Calculated properties

ordered AlAs0.125Sb0.875 (space group P3m1, No. 156), substitutional germanium impurity at the aluminum site (GeAl) (site 6 of 8), 1 in 32 by r2SCAN meta-GGA (remark: doubtful: the moment doesn't fit the electron count, so bands are partly filled on this k-mesh) -> total spin moment m_s of the cell 0.556 μB, maximum site-projected spin moment 0.079 μB
MgLaRhGe2 (space group I-4m2), (100) surface, 6.2 Å film by optB88-vdW -> density of states within about 0.2 eV of the Fermi energy 0.732 states/eV per atom
calcium ruthenium trioxide (CaRuO3) (space group P6322, No. 182) by HSEsol -> elastic constant C33 435.5 GPa, elastic constant C44 59.71 GPa, ν_H 0.298, aggregate compressional wave velocity V_P 6.510 km s⁻¹, transverse acoustic velocity v_T in polycrystalline form 3.491 km s⁻¹, θ_D from the mean sound velocity 495.0 K [experiment: CaRuO3 (Pnma): Debye temperature = 370 K (calorimetric, from low-temperature T^3 term, 3 to 10 K)]
Pb3CdSSe3 (010) (space group Cm, No. 8), 4.2 Å film by DFT-LDA -> IP 5.03 eV
Sn2Te (space group P21/m, No. 11) by DFT-LDA -> density of states within about 0.4 eV of the Fermi energy 0.226 states/eV per atom
Nb2VAu2 (space group I4/mmm), (001) surface, 22.8 Å film by r2SCAN meta-GGA -> mean nearest-neighbour (NN) spacing 2.778 angstrom, z_max − z_min of the slab's atomic positions 21.44 angstrom, min. internuclear distance 2.740 angstrom
Zn2Ge3O8 (100) (space group C2/m, No. 12), 9.6 Å film by HSE06 hybrid DFT -> mean nearest-neighbour (NN) spacing 1.875 angstrom, z_max − z_min of the slab's atomic positions 7.667 angstrom, min. internuclear distance 1.849 angstrom
LiCuAl2Se4 (space group I-42m), neutral Li vacancy, 32-atom cell by vdW-DF2 (remark: doubtful) -> total spin moment m_s of the cell 0.330 μB, maximum site-projected spin moment 0.056 μB
Fe2B2O5 (space group P-1), neutral Fe-on-B antisite (site 1 of 2), 36-atom cell, from the pure elements by DFT (PBEsol) -> formation energy E_f 4.75 eV
PtPd2Ge4 (11-20) (space group R-3m, No. 166), 7.9 Å film by DFT (PBEsol) -> density of states within about 0.2 eV of the Fermi energy 0.506 states/eV per atom
La3Zn2Sn2 (space group Immm, No. 71), neutral tin interstitial (Sn_i), 35-atom cell by HSE06 hybrid DFT (remark: doubtful: a label or description may not fit the structure that was computed) -> density of states within about 0.4 eV of the Fermi energy 0.584 states/eV per atom
Ni2AuSn4 (space group R-3m), (11-20) surface, 4.2 Å film by HSEsol -> vacuum work function 4.61 eV
Ga2Al4N5As (space group Cm, No. 8), substitutional oxygen impurity at the nitrogen site (ON) (site 2 of 5), 1 in 10 by HSE06 hybrid DFT (remark: doubtful: it includes the strain energy of another functional's geometry) -> energy of substitution -2.23 eV
VWMoRu (space group F-43m, No. 216) by DFT (PBEsol) -> minimum optical phonon frequency ω_min at the Γ point (imaginary modes negative) 134.7 1/cm
Sn3Ge2Si (space group Pmm2, No. 25), substitutional aluminum impurity at the silicon site (AlSi) (site 1 of 2), 1 in 4 by HSE06 hybrid DFT -> density of states within about 0.4 eV of the Fermi energy 0.157 states/eV per atom
Ca2AsH (100) (space group P4/nmm, No. 129), 4.4 Å film by SevenNet-l3i5 (machine-learned potential) -> surface energy σ 0.44 J m-2
SnTiS2Se2 (space group P-1) by vdW-DF-C09 -> density of states within about 0.4 eV of the Fermi energy 0.278 states/eV per atom
PrCu2Sn2 (100) (space group P4/nmm, No. 129), 6.6 Å film by MACE-MPA-0 (machine-learned potential) -> surface energy σ 0.87 J m-2
CaCrNiAs2 (space group I-4m2) by WC -> density of states within about 0.4 eV of the Fermi energy 0.539 states/eV per atom, spin polarisation near the Fermi level 46.20 %, maximum site-projected spin moment 2.476 μB
Co3Zn (110) (space group P4/mmm, No. 123), 8.9 Å film by PET-OMat-S (machine-learned potential) -> surface energy σ 2.05 J m-2
Zr3NbC2N2 (space group P-6m2, No. 187), neutral zirconium vacancy (VZr) (next to 3 C and 3 N), 32-atom cell by r2SCAN+D3(BJ) -> density of states within about 0.4 eV of the Fermi energy 0.281 states/eV per atom
SrPdSi3 (space group I4mm, No. 107), substitutional tin impurity at the silicon site (SnSi) (5-fold site), 1 in 27 by optB88-vdW (remark: doubtful: it includes the strain energy of another functional's geometry) -> energy of substitution 0.44 eV
CoNiZnGe (110) (space group F-43m, No. 216), 6.0 Å film by HSE12s (remark: doubtful: it includes the strain energy of another functional's geometry) -> surface energy σ 1.15 J m-2
Au2Ag7 (10-10) (space group P-62m, No. 189), 20.6 Å film by DFT (PBEsol) -> surface energy σ 1.03 J m-2